Computed values

When Np₄SO₃ (space group Pm-3m, no. 221) is calculated with HSE (remark: doubtful), the theoretical VBM–CBM gap is 0.00 eV.